BN, sheet / DFT (r2SCAN) / E_vac − E_CBM 0.8 eV
ordered Si0.5Ge2.5N4 (space group R-3m) / DFT (PBE) (remark: doubtful: it includes the strain energy of another functional's geometry) / formation energy per atom -0.1 eV atom⁻¹
galena (lead sulfide) (space group Fm-3m), (001)-oriented surface, film 9.0 angstroms in thickness / DFT (PBEsol) / γ_surf 0.3 J m-2
HgCd2S2Se (space group P3m1), (11-20) surface, 6.3 Å film / DFT (PBEsol) / average distance from each atom to its closest neighbor 2.497 Å / vertical distance between the film's topmost and bottommost nuclei 4.679 Å / minimum interatomic distance 2.455 Å